Computed values

## trigonal Cd2SSe (No. 156), -4.5% biaxial strain in the (0001) plane
LDA results
energy relative to the unstrained structure: 32.04 meV/atom
mean in-plane stress σ_∥ (positive = tensile): -4.490 GPa

## monoclinic CoPd2Ni3 (No. 5), -1% uniaxial strain along [001]
EAM (force field) results
energy relative to the unstrained structure: 0.497 meV/atom
uniaxial stress (tension positive): -1.281 GPa

## monoclinic BaSb2 (No. 11), -1.5% uniaxial strain along [010]
PBE results
energy relative to the unstrained structure: 1.229 meV/atom
uniaxial stress (tension positive): -0.729 GPa

## cubic perovskite potassium niobate, -1% biaxial strain in the (001) plane
PBEsol results
energy relative to the unstrained structure: 4.055 meV/atom
mean in-plane stress σ_∥ (positive = tensile): -4.901 GPa

## breithauptite (nickel antimonide) (No. 194), +2% biaxial strain in the (0001) plane
MACE-MPA-0 (machine-learned potential) results
energy relative to the unstrained structure: 9.877 meV/atom
mean in-plane stress σ_∥ (positive = tensile): 4.322 GPa

## orthorhombic silver selenide (No. 19), +1.5% biaxial strain in the (001) plane
r2SCAN results
energy relative to the unstrained structure: 1.565 meV/atom
mean in-plane stress σ_∥ (positive = tensile): 0.849 GPa

## monoclinic ZrGe2SiO8 (No. 5), -3% biaxial strain in the (001) plane
rigid-ion Morse (force field) results
energy relative to the unstrained structure: 0.878 meV/atom
mean in-plane stress σ_∥ (positive = tensile): -0.210 GPa

## hexagonal In2GaAlO6 (No. 187), +1.5% uniaxial strain along [11-20]
LDA results
energy relative to the unstrained structure: 1.443 meV/atom
uniaxial stress (tension positive): 2.915 GPa

## monoclinic CSi7 (No. 8), -1.5% biaxial strain in the (001) plane
Tersoff (force field) results
energy relative to the unstrained structure: 4.409 meV/atom
mean in-plane stress σ_∥ (positive = tensile): -2.784 GPa

## orthorhombic Ag3Sn, +2.25% uniaxial strain along [100], other dimensions held
PET-OMat-S (machine-learned potential) results
energy relative to the unstrained structure: 2.819 meV/atom
uniaxial stress (tension positive): 1.968 GPa

## Cs2CoSe2 (Ibam), +1.6% biaxial strain in the (100) plane
PET-OMat-S (machine-learned potential) results
remark: not the ground state
energy relative to the unstrained structure: 1.969 meV/atom
mean in-plane stress σ_∥ (positive = tensile): 0.530 GPa

## orthorhombic lanthanum ferrite (No. 62), +2.25% biaxial strain in the (010) plane
PBEsol results
remark: doubtful
energy relative to the unstrained structure: 10.45 meV/atom

## molybdenum diselenide, two-dimensional (2D) nanosheet, +1% uniaxial strain along a shortest lattice vector
PET-MAD-S 1.6 (machine-learned potential) results
energy relative to the unstrained structure: 0.928 meV/atom
uniaxial stress (tension positive): 0.944 N/m

## tetragonal Hf3NbO8 (No. 115), +2% biaxial strain in the (001) plane, other dimensions held
PET-OMat-S (machine-learned potential) results
energy relative to the unstrained structure: 15.31 meV/atom
mean in-plane stress σ_∥ (positive = tensile): 10.57 GPa

## In2Ga2As3Sb (R3m), +1.5% uniaxial strain along [0001]
GFN1-xTB (tight binding) results
energy relative to the unstrained structure: 1.449 meV/atom
uniaxial stress (tension positive): 1.181 GPa

## TaNbC2 (R-3m), -1% biaxial strain in the (0001) plane
LDA results
remark: doubtful
energy relative to the unstrained structure: 4.388 meV/atom

## rhombohedral TiNiSi4 (No. 166), -4.5% uniaxial strain along [1-100]
SevenNet-0 (machine-learned potential) results
energy relative to the unstrained structure: 6.371 meV/atom
uniaxial stress (tension positive): -2.957 GPa

## trigonal Sn7Si (No. 156), +1.5% biaxial strain in the (0001) plane, other dimensions held
LDA results
energy relative to the unstrained structure: 5.166 meV/atom
mean in-plane stress σ_∥ (positive = tensile): 1.673 GPa

## In3GaO6 (R3), +1% biaxial strain in the (0001) plane
MACE-MPA-0 (machine-learned potential) results
energy relative to the unstrained structure: 2.402 meV/atom
mean in-plane stress σ_∥ (positive = tensile): 3.100 GPa

## orthorhombic FePt2Cu (No. 47), -2% uniaxial strain along [010]
CHGNet 0.3.0 (machine-learned potential) results
energy relative to the unstrained structure: 0.597 meV/atom
uniaxial stress (tension positive): -0.681 GPa

## SnSi2O6 (C2), +3% uniaxial strain along [100], other dimensions held
rigid-ion Morse (force field) results
energy relative to the unstrained structure: 2.482 meV/atom
uniaxial stress (tension positive): 2.042 GPa

## tetragonal ScInSe3 (No. 119), +1.5% biaxial strain in the (001) plane
PBEsol results
energy relative to the unstrained structure: 3.381 meV/atom
mean in-plane stress σ_∥ (positive = tensile): 1.463 GPa

## rhombohedral CdAl4 (No. 166), +1% uniaxial strain along [11-20]
PBEsol results
energy relative to the unstrained structure: 0.234 meV/atom
uniaxial stress (tension positive): 0.312 GPa

## GeBiSbS4, two-dimensional (2D) nanosheet, +2% biaxial strain in its plane
MACE-MPA-0 (machine-learned potential) results
energy relative to the unstrained structure: 5.044 meV/atom
mean normal membrane stress (tension positive): 2.012 N/m

## orthorhombic metatelluric acid (No. 19), -0.75% biaxial strain in the (001) plane
rev-vdW-DF2 results
energy relative to the unstrained structure: 0.332 meV/atom
mean in-plane stress σ_∥ (positive = tensile): -0.367 GPa

## trigonal SnSi5C3Ge3 (No. 156), +1% uniaxial strain along [0001]
PET-MAD-S 1.6 (machine-learned potential) results
energy relative to the unstrained structure: 1.177 meV/atom
uniaxial stress (tension positive): 2.321 GPa

## Li2ZrTeO6 (R3), +1.6% biaxial strain in the (0001) plane, other dimensions held
SevenNet-0 (machine-learned potential) results
energy relative to the unstrained structure: 4.631 meV/atom
mean in-plane stress σ_∥ (positive = tensile): 3.982 GPa

## tetragonal TbCoGa5 (No. 123), +3.6% biaxial strain in the (100) plane
PET-OMat-S (machine-learned potential) results
energy relative to the unstrained structure: 23.59 meV/atom
mean in-plane stress σ_∥ (positive = tensile): 5.456 GPa

## wurtzite aluminum arsenide (No. 186), +1.5% biaxial strain in the (0001) plane
PBE+D2 results
energy relative to the unstrained structure: 5.001 meV/atom
mean in-plane stress σ_∥ (positive = tensile): 2.332 GPa

## monoclinic MnCoNi6 (No. 12), -0.5% biaxial strain in the (001) plane
MACE-MPA-0 (machine-learned potential) results
energy relative to the unstrained structure: 0.555 meV/atom
mean in-plane stress σ_∥ (positive = tensile): -1.595 GPa

## trigonal MgZn2O3 (No. 156), -1% uniaxial strain along [1-100]
PET-OMAD-S+D3(BJ) (machine-learned potential) results
energy relative to the unstrained structure: 0.403 meV/atom
uniaxial stress (tension positive): -1.100 GPa

## GeSi9 (R3m), +3% biaxial strain in the (0001) plane, other dimensions held
Tersoff (force field) results
energy relative to the unstrained structure: 25.30 meV/atom
mean in-plane stress σ_∥ (positive = tensile): 6.256 GPa